When a Zn atom (bonded to 4 O at 1.92 to 2.14 Å) in amorphous ternary oxide containing gallium and zinc in a mole ratio of 1 to 1 (defect-free, quenched sample 4) is calculated with r2SCAN (remark: such values missed their lab check; a learned potential made the glass), the nuclear quadrupole coupling constant C_Q of ⁶⁷Zn is 30.9 MHz and the asymmetry parameter of the nuclear quadrupole interaction is 0.13.

When a Zn atom (neighbours O at 1.83, 1.85 and 2.01 Å; nearest metal In at 2.82 Å; 3.11 Å from the defect) at interstitial H (charge +1; as a hydroxyl; nearest metals Zn at 2.5 Å, In at 2.6 Å, In at 2.7 Å, In at 3.1 Å and Zn at 3.1 Å) in amorphous ternary oxide containing indium and zinc in a mole ratio of 2 to 1 is calculated with LAK on r²SCAN geometries (remark: such values missed their lab check; a learned potential made the glass; includes a lasting rearrangement of the glass), the nuclear quadrupole coupling constant C_Q of ⁶⁷Zn is 49.6 MHz and the asymmetry parameter of the nuclear quadrupole interaction is 0.77.

When a Zn atom (bonded to 5 O; 2.84 Å from the defect) at interstitial H (charge -1; as a hydroxyl; nearest metals Zn at 2.4 Å, Zn at 2.4 Å, Zn at 2.4 Å, Ga at 2.6 Å and In at 2.7 Å) in amorphous In-Ga-Zn oxide (In:Ga:Zn = 5:1:6) is calculated with HSE06 on r²SCAN geometries (remark: such values missed their lab check; a learned potential made the glass; it may ionize in a larger cell; metals trap two of the electrons, and in HSE06 such forms are almost never as stable as charge +1; includes a lasting rearrangement of the glass), the nuclear quadrupole coupling constant C_Q of ⁶⁷Zn is 20.2 MHz.

We ran HSE06 on r²SCAN geometries on a Zn atom (bonded to 5 O; to 4 O without the defect; 2.51 Å from the defect) at interstitial H (charge +1; as a hydroxyl; nearest metals Zn at 2.4 Å, Zn at 2.5 Å, Zn at 2.5 Å, Zn at 2.7 Å and In at 3.2 Å) in amorphous InGaZnO_x (In/Ga/Zn molar ratio 1/1/4) (remark: such values missed their lab check; a learned potential made the glass; the sign means little, as η is near 1) and found that its nuclear quadrupole coupling constant C_Q of ⁶⁷Zn is 18.1 MHz.